First-principles data

ZnAl4As4Te [R3m], keeping the ZnAl4As4Se lattice
functional: HSE06 hybrid DFT
bulk modulus K: 83 GPa

Co2Pt2Cu3 [I4mm]
functional: EAM (force field)
bulk modulus K: 156 GPa

HfCo2Al [P4/mmm]
functional: MACE-MPA-0 (machine-learned potential)
bulk modulus K: 175 GPa

Sc3Ni2Al [P4/mmm]
functional: r2SCAN meta-GGA
bulk modulus K: 99 GPa

Mn2In3 [P4/m]
functional: MACE-MPA-0 (machine-learned potential)
remark: not the ground state
bulk modulus K: 56 GPa

RbNa2Bi [Cmcm]
functional: MACE-MPA-0 (machine-learned potential)
bulk modulus K: 9 GPa

Mg2GdLi [I4/mmm]
functional: GGA-PBEsol
bulk modulus K: 31 GPa

In4AlP2Sb3 [Imm2]
functional: r2SCAN meta-GGA
bulk modulus K: 55 GPa

CrNi3Se2S2 [Cmm2]
functional: SevenNet-l3i5 (machine-learned potential)
bulk modulus K: 36 GPa

CaYCo2Si [Imm2]
functional: MACE-MPA-0 (machine-learned potential)
remark: doubtful: it relaxed to a cell whose proportions differ from the given one's by over 8%
bulk modulus K: 84 GPa

CoNiAg2 [P-6m2]
functional: EAM (force field)
bulk modulus K: 134 GPa

ScNbN2 [P3m1]
functional: PET-OMAD-S (machine-learned potential)
bulk modulus K: 243 GPa

Al4NP2As [P3m1]
functional: PET-MAD-S 1.6 (machine-learned potential)
bulk modulus K: 92 GPa

BaCaBiF [P4/nmm]
functional: PET-MAD-S 1.6 (machine-learned potential)
bulk modulus K: 33 GPa

EuAu [Cmcm]
functional: PET-OMat-S (machine-learned potential)
bulk modulus K: 44 GPa

AgCd2InSe4 [I-42m]
functional: r2SCAN meta-GGA
bulk modulus K: 52 GPa

MgIrZn2O6 [R3]
functional: MACE-MPA-0 (machine-learned potential)
bulk modulus K: 138 GPa

BiAsTe3 [C2/m]
functional: rVV10
bulk modulus K: 34 GPa

Ta12Os3Ir [I4/mmm]
functional: MACE-MPA-0 (machine-learned potential)
bulk modulus K: 289 GPa

HfMgTi2Sb2 [I4mm]
functional: SevenNet-0 (machine-learned potential)
bulk modulus K: 72 GPa

Ni3Ag2PtCu9 [Cm]
functional: EAM (force field)
bulk modulus K: 122 GPa

AgGa2S3Cl [Cm]
functional: PET-MAD-S 1.6 (machine-learned potential)
bulk modulus K: 33 GPa

Pt3Cu2Al [Cmmm]
functional: r2SCAN meta-GGA
bulk modulus K: 212 GPa

Fe4InGaN2 [P-6m2]
functional: GGA-PBEsol
bulk modulus K: 190 GPa

CdZn3O4 [R-3m]
functional: GGA-PBEsol
bulk modulus K: 175 GPa

V3Co2 [P4/mmm]
functional: PET-OMat-S (machine-learned potential)
bulk modulus K: 190 GPa

TiZr3Pt4 [Pmmm]
functional: EAM (force field)
bulk modulus K: 158 GPa

Mn3PtN [P-4m2]
functional: DFT-LDA
bulk modulus K: 183 GPa

Pb3STe2 [Immm]
functional: PET-OMat-S (machine-learned potential)
bulk modulus K: 43 GPa

BaCo3Cu2 [P6/mmm]
functional: r2SCAN meta-GGA
bulk modulus K: 89 GPa

CuGaSTe [Cc]
functional: GGA-PBEsol
bulk modulus K: 69 GPa

GaCoF6 [R-3]
functional: GGA-PBEsol
bulk modulus K: 35 GPa